Crystal; Space group; Case; Theory; Result; lab value
orthorhombic InVBr3; Cmcm, No. 63; -; r²SCAN+rVV10; min(E_non-FM) − EFM -126.5 meV per magnetic atom; -
orthorhombic Cd(VO)2(PO4)2; Fdd2, No. 43; -; r²SCAN+U; "crystal density 4.41 g/cm^3; formation energy with respect to competing phases -12 meV/atom"; -
hexagonal NiIBr; P6_3mc, No. 186; -; G0W0 from HSE06; "minimum direct quasiparticle gap within a single spin channel (G_0W_0, HSE06 starting point) 3.60 eV; spin splitting of the conduction band edge (HSE06+G0W0) 0.00 eV; bandgap from single-shot GW on top of HSE06 3.33 eV; valence band edge spin splitting (HSE06+G0W0) 0.00 eV"; -
cubic Tl2ZrBr6; Fm-3m, No. 225; -; HSEsol; enthalpy of formation -1.30 eV/atom; -
cubic GaTa4P4Te4; F-43m, No. 216; -; GGA-PBE; calculated energy band gap 0.00 eV; -
Ag2ReCl6; R-3; -; r²SCAN+rVV10; "crystal density 5.04 g/cm^3; formation energy with respect to competing phases -38 meV/atom; cohesive energy Ec 3.30 eV/atom"; -
orthorhombic beryllium silicon nitride (BeSiN2); Pmc2_1, No. 26; -; r²SCAN; "crystal density 3.26 g/cm^3; formation energy with respect to competing phases 6 meV/atom; cohesive energy Ec 5.90 eV/atom"; BeSiN2 (wurtzite, P63mc): density = 3.12 g/cm³ (pycnometric)
cubic CuCoCr4S8; F-43m, No. 216; -; r²SCAN; "crystal density 4.07 g/cm^3; formation energy with respect to competing phases 5 meV/atom; cohesive energy Ec 4.21 eV/atom; electronic density of states at the Fermi level N(EF) 0.51 per eV per atom"; -
cubic NaPtZn2; Fm-3m, No. 225; -; r²SCAN; "shear modulus μ 30 GPa; tensile modulus 81 GPa"; -
orthorhombic YClF2; Cmcm, No. 63; -; r²SCAN; V/N 15.7 Å³/atom; -
trigonal LiSrScF6; P312, No. 149; -; DD-r²SCANH with spin-orbit coupling; calculated energy band gap 13.33 eV; -
rhombohedral Ti3Pt3Al2; R-3m, No. 166; -; r²SCAN; net spin moment 0.32 μB per atom; -
orthorhombic LiSr2AlGe2; Pmmn, No. 59; -; r²SCAN; "crystal density 3.88 g/cm^3; cohesive energy Ec 3.35 eV/atom; electronic density of states at the Fermi level N(EF) 0.139 per eV per atom"; -
tetragonal TiFeSb; P4/nmm, No. 129; no spin; r²SCAN+rVV10; V/N 16.3 Å³/atom; -
KReCl5; C2/c; -; r²SCAN; "transport spin polarization for the optimal current direction 0.0 %; maximum altermagnetic splitting ΔE_max 0.00 eV; mean altermagnetic band splitting 0.000 eV; energy gain of the most stable altermagnetic configuration over the lowest non-altermagnetic one -2.1 meV per magnetic atom"; -
monoclinic TaWSe4; Pm, No. 6; -; r²SCAN+rVV10; enthalpy of formation -0.78 eV/atom; -
NaFeF3; Cmcm; -; G0W0 from HSE06; "minimum direct quasiparticle gap within a single spin channel (G_0W_0, HSE06 starting point) 6.23 eV; spin splitting of the conduction band edge (HSE06+G0W0) 0.00 eV; bandgap from single-shot GW on top of HSE06 5.89 eV; valence band edge spin splitting (HSE06+G0W0) 0.00 eV"; -
rhombohedral FeAlO3; R32, No. 155; -; r²SCAN+U; enthalpy of formation -2.52 eV/atom; -
orthorhombic LiGdBi; Pnma, No. 62; -; r²SCAN+rVV10; enthalpy of formation -0.84 eV/atom; -
trigonal CsBaNbO4; P-3m1, No. 164; -; GGA-PBE; V/N 21.0 Å³/atom; -
trigonal SrCdHf2S6; P-31m, No. 162; -; r²SCAN+rVV10; V/N 24.6 Å³/atom; -
orthorhombic YbOsIrB2; Fdd2, No. 43; no spin; r²SCAN; V/N 14.5 Å³/atom; -
trigonal Mn3VO6; P-3m1, No. 164; -; r²SCAN+U; V/N 11.3 Å³/atom; -
rhombohedral Ra2HgWO6; R-3, No. 148; -; r²SCANh; calculated energy band gap 3.42 eV; -
triclinic V3O2(PO4); P-1, No. 2; -; r²SCAN+rVV10; "crystal density 4.59 g/cm^3; formation energy with respect to competing phases 53 meV/atom; cohesive energy Ec 6.06 eV/atom; electronic density of states at the Fermi level N(EF) 0.52 per eV per atom"; -
monoclinic Zn2AlSi2N5; P2_1, No. 4; -; GGA-PBE; "crystal density 4.45 g/cm^3; formation energy with respect to competing phases 20 meV/atom; cohesive energy Ec 4.98 eV/atom"; -
triclinic Li4Mn3O7; P1, No. 1; -; r²SCAN; enthalpy of formation -2.19 eV/atom; -
rhombohedral Nb2Ru3SnGe; R3m, No. 160; -; r²SCAN; net spin moment 0.00 μB per atom; -
rhombohedral RbHSO3; R3m, No. 160; -; HSE06; calculated direct band gap 7.89 eV; -
cubic Ba2ZrGeO6; Fm-3m, No. 225; -; HSE06; V/N 13.1 Å³/atom; -
tetragonal LaMnNiSi2; I-4m2, No. 119; -; r²SCAN; V/N 17.3 Å³/atom; -
orthorhombic Li2PtO2; Immm, No. 71; -; r²SCAN; "crystal density 7.67 g/cm^3; formation energy with respect to competing phases 27 meV/atom; cohesive energy Ec 4.37 eV/atom"; -